First-principles data

r2SCAN+U predicts that Fe₂Co₂Mg₃O₈ (C2/m, monoclinic) has an E_form of -2.05 eV per atom. optB86b-vdW predicts that SbI₃Br₂Cl₆ (P-1, triclinic) has an E_form of -0.48 eV per atom. r²SCAN gives GaPt₄Y (P6/mmm, hexagonal) an E_form of -0.85 eV per atom. r2SCAN+rVV10 gives YSeBr (Pmmn, orthorhombic) an E_form of -2.17 eV per atom.